Computed values

- Os2Al3 (#139), 0.2 at.% excess Al: r²SCAN + dilute-defect thermodynamics (remark: this method missed its lab check on diffusion in compounds; a lower path may exist; uses lower magnetic states in which it wasn't relaxed) Q_eff for basal-plane diffusion via Os vacancies at 300 °C, E_f + E_m 3.59 eV, effective activation energy for divacancy-mediated diffusion in the basal plane at 300 °C (formation + migration) 4.85 eV, effective activation energy for Os interstitial-mediated diffusion in the basal plane at 300 °C (formation + migration) 8.17 eV